Calculated properties

Crystal	Symmetry	System	Theory	Remark	Bulk modulus [GPa]
IrRhSn4	P4/mmm, No. 123	-	PET-OMat-S (machine-learned potential)	-	103
CaCu3Si2	C2/m, No. 12	-	SevenNet-0 (machine-learned potential)	-	85
CrAl	Pm-3m	-	CHGNet 0.3.0 (machine-learned potential)	not the ground state	119
V4PbC2As	P-6m2, No. 187	on the lattice of V4GaC2As	PET-OMat-S (machine-learned potential)	-	236